First-principles data

formula, system, method, remark, transition level above valence band of 4H-SiC (+1/0) [eV], transition level above valence band of 4H-SiC (0/-1) [eV]
Si vacancy near the interface of SiO2 on 4H-SiC(11-20), "4H-SiC side of interface 2, depth 2.2 Å, site with 4 C neighbors", HISS, one site in one model; a metastable level in HSE06; the defect moves or rebonds away from this site; includes a wider rearrangement of the stack; the same calculation in HSE06 missed its lab check, 2.97, 2.37